Computed values

r2SCAN meta-GGA predicts that the 155Gd Mössbauer spectrum of GdAg₂Si₂ (space group I4/mmm) has an isomer shift against a source in SmPd3 (Gd) of 0.67 mm/s, a quadrupole coupling (Gd) of 2.12 mm/s, a field gradient Vzz (Gd) of 4.81 ×10²¹ V/m² and a field gradient's asymmetry (Gd) of 0.01.
r²SCAN+rVV10 gives C₁₈H₉BBrF₂N₃ (space group P1̄) an electron mass (at 20° from [011]) of 2.5 m_e, an electron mass (at 9° from [1−10]) of 8.7 m_e and an electron mass (at 18° from [11−1]) of 27 m_e.
r²SCAN+U gives Zn2Cr2O7 (space group C2/c) a bulk modulus of 56 GPa.
r2SCAN meta-GGA predicts that Ca₂RhAgC (space group P4/mmm) has a mean Bader charge (Ca) of 1.40 e, a mean Bader charge (Rh) of -0.54 e, a mean Bader charge (Ag) of -0.98 e and a mean Bader charge (C) of -1.30 e.
r2SCAN meta-GGA predicts that TaNbW (space group Cmcm) has a quadrupole coupling size (Nb) of 4.96 MHz, a highest NQR line (Nb) of 0.813 MHz, a field gradient Vzz (W) of 1.02 ×10²¹ V/m² and a field gradient's asymmetry (W) of 0.04.
r²SCAN+rVV10 gives Ba₂PtAuN (space group P4/mmm) a calculated band gap with spin-orbit coupling of 0.00 eV.
r2SCAN meta-GGA gives Fe₄Rh₅Pd₂ (space group C2/m) a site moments (Pd) of 0.38 μB.
r2SCAN meta-GGA gives Cs₂SrNpO₆ (space group Fm3̄m) a sizes of spin moments (with spin-orbit coupling, O) of 0.11 μB and a net spin moment (with spin-orbit coupling) of 0.78 μB per formula unit.
r2SCAN meta-GGA gives Tl2MnHf2S6 (space group C2/m) a distance to the next valence band of its spin of 0.00 eV.
r2SCAN meta-GGA predicts that Sc₂Pd₂Ag (space group C2/c) has a formation energy of -0.6 eV per atom.
r²SCAN shifted to the HSE06 gap gives SrInNbO₅ (space group C2/c) an onset of direct absorption at 1 per μm of 4.61 eV, a calculated onset above band gap of 0.43 eV, an onset of direct absorption at 10 per μm of 4.98 eV, a direct absorption at 589 nm of 0.00 per μm and an efficiency of an ideal solar cell 0.5 μm thick by direct absorption of 0.0 %.
In the lab, CuBr (zincblende, F-43m) shows a bulk modulus of 39 GPa. r²SCAN+rVV10 predicts that CuBr-IV has a bulk modulus of 25 GPa.
r2SCAN meta-GGA predicts that SrRh₂As₂ (space group P4/nmm) has a nearest neighbours (Rh–As) of 2.47 Å and a nearest neighbours (Sr–As) of 3.25 Å.
r²SCAN+U gives K₂TlUCl₈ (space group P2/m) a sizes of spin moments (with spin-orbit coupling, U) of 1.03 μB and a net spin moment (with spin-orbit coupling) of 0.93 μB per formula unit.
r2SCAN meta-GGA gives Fe₂Pt₉Ga (space group P4/mmm) a log moment slope with log volume of 0.29 and a hydrostatic bulk modulus of 246 GPa.
r2SCAN meta-GGA predicts that Hf₂NbRh (space group P4/mmm) has a width of hyperbolic range of 0.00 eV and a mean interband ε2 from 800 to 2500 nm of 49.